LiTiWCo$_2$As$_3$ in P3m1, #156 was studied in HSE06 hybrid DFT, where its theoretical E$_{gap}$ equals 0.83 eV.